{"compound": "Ti9Be4B8Te3", "space_group": "P-62m", "method": "r2SCAN", "magnetic moment per atom [μB/atom]": 0.0}
{"compound": "La2NiFeO6", "space_group": "P2_1/c", "method": "r²SCAN+U", "magnetic moment per atom [μB/atom]": 0.6}